Calculated properties

With a learned potential, quasi-harmonic to first order, on a structure that the potential relaxed and DFT didn't, we obtain for Ho2TcIn in Fm-3m, no. 225 an axial thermal expansivity (1/c)(dc/dT) at 300 K from an ML potential of 10.0 ppm/K.
Calculations on MgNb2CN2 in P-3m1, no. 164 with a learned potential, quasi-harmonic to first order, on a structure that the potential relaxed and DFT didn't yield an axial thermal expansivity (1/c)(dc/dT) at 300 K from an ML potential of 8.7 ppm/K.